DFT results

When a (001)-oriented surface of Pd$_6$B in Pmn2$_1$ is calculated with r2SCAN (remark: on the B side of (001), C next to Pd, O to B, at a higher saddle than the lowest, with the bond at 1.68 Å), the transition-state energy for splitting CO2 in r2SCAN is 0.38 eV.